Simulation summary

[DFT-r2SCAN] intermetallic Hf3Pt4 (space group R-3): ε″ (interband, 3 eV) = 12, ε″ (interband, 5 eV) = 12
[r2SCAN+rVV10] Pt3Y8AsTe4 (space group R-3m): ε″ (interband, 3 eV) = 10, ε″ (interband, 5 eV) = 8.9
[DFT-r2SCAN] HfTi5Fe6 (space group Cmmm): ε″ (interband, 0.5 eV) = 19, ε″ (interband, 0.75 eV) = 20, ε″ (interband, 1 eV) = 19, ε″ (interband, 1.25 eV) = 18, ε″ (interband, 1.5 eV) = 21, ε″ (interband, 2 eV) = 37
[DFT-r2SCAN] HfRhPt4 (space group C2/m): ε″ (interband, 0.5 eV) = 118, ε″ (interband, 0.75 eV) = 76, ε″ (interband, 1 eV) = 52, ε″ (interband, 1.25 eV) = 41, ε″ (interband, 1.5 eV) = 33, ε″ (interband, 2 eV) = 23